Simulation summary

We ran transition-state theory on rev-vdW-DF2//r2SCAN+rVV10 (no better than guessing on published processes) on the initial uptake of bis(cyclopentadienyl)ruthenium after the inhibitor (dimethylamino)trimethylsilane (100 Pa; a full layer wherever it stays) on bare Ru(0001) surface relative to amorphous SiO₂ with 4.1 OH nm⁻² (10 Pa precursor partial pressure) (remark: this method missed its lab check on sticking probabilities; first steps on ideal surfaces, not a film's selectivity; one patch of a glass that a learned potential made; the slab has a lower form; this approach missed its lab check on selectivity; uptake on Ru(0001) may be too high; uptake on SiO2 may be too high) and found that its decadic logarithm of the uptake rate ratio r(Ru(0001))/r(SiO₂) at 150 °C is 44.9 and its decadic logarithm of the uptake rate ratio r(Ru(0001))/r(SiO₂) at 250 °C is 36.4.